1. OH-terminated amorphous SiO2 (4.1 OH nm⁻²), Ge atom (in GeH2; bonded to 2 H, and to 2 O of the surface) of the adsorbed product of the step O-H* + O-GeH3* → (O)2GeH2* + H2 (earlier: Ge2H6 binds at O-H and loses GeH3 as GeH4; GeH3 = germyl), adsorption density 0.69 nm⁻²: PBEsol ΔSCF on r2SCAN+rVV10 geometries (remark: not checked against measurements; one small patch, and a learned potential made the glass; the surface is metastable, as it has a lower form; a 3p hole stands in for the 3d one; the product may have lower forms) Ge 3d5/2 binding energy shift relative to Ge bonded to 3 H and Ge in gas-phase Ge2H6 1.33 eV